Within PBEsol on r2SCAN+rVV10 geometries, a vacuum-separated HfO2 (001) slab containing 6 cation planes and constructed from the non-centrosymmetric orthorhombic structure (space group Pca2_1) (polar axis c, 1×2 cell, with 2 × (OH⁻ added on the positive face and H⁺ added on the negative face), doped with 2 Sm for Hf and 1 O vacancy per 52 Å² cell, dopants in the outermost cation layer at the polarization's negative face) (remark: the same calculation in r2SCAN+rVV10 missed its lab check; the doped film is only metastable with the dopants in the middle; includes a rearrangement of a face with the dopants in the middle) is found to have a segregation energy from the film center, negative if favorable of -0.423 eV per Sm.
Within r2SCAN+rVV10, a vacuum-separated Hf0.5Zr0.5O2 (100) slab containing 6 cation planes and constructed from the non-centrosymmetric orthorhombic structure (space group Pca2_1) (polar axis c, Hf and Zr in alternate planes, 1×2 cell, bare, doped with 2 Sm for Hf and 1 O vacancy per 51 Å² cell, dopants in the outermost cation layer at the face with the lower vacuum level before doping) (remark: this method missed its lab check; the doped film is only metastable; the doped film is only metastable with the dopants in the middle; includes a rearrangement of a face with the dopants in the middle) is found to have a segregation energy from the film center, negative if favorable of -0.782 eV per Sm.